r2SCAN+D3(BJ)-ATM predicts that CsPdBr3 [C2/m] (+4.5% biaxial strain in the (100) plane) has a lowest optical phonon at the zone centre (negative if imaginary) of 20.29 cm⁻¹, a mean electronic relative permittivity of 3.493 and a long-wavelength refractive index (mean over directions) of 1.869. DFT (r2SCAN) gives monoclinic RbNaGe2H6 [No. 6] (keeping the KNaGe2H6 lattice) a lowest optical phonon at the zone centre (negative if imaginary) of 61.76 cm⁻¹, a mean electronic relative permittivity of 3.771 and a long-wavelength refractive index (mean over directions) of 1.942.